First-principles data

A (10-11) thin film of Al7Ta6 (ca. 13 Å thick, outermost aluminum exchanged for gallium) was studied in PBEsol, where its density of states within about 0.2 eV of the Fermi level equals 0.620 states/eV per atom.
Within r2SCAN, a (10-10)-oriented surface of B8 aluminium phosphide (12.4 Å thick film) is found to have a density of states within about 0.2 eV of the Fermi level of 0.136 states/eV per atom.
Sn4Zn (Ccce, #68) was studied in r2SCAN (remark: doubtful), where its density of states within about 0.2 eV of the Fermi level equals 0.381 states/eV per atom.
Within TASK, the (001) surface of HfB (Cmcm) (11.2 Å film) is found to have a density of states within about 0.2 eV of the Fermi level of 0.436 states/eV per atom.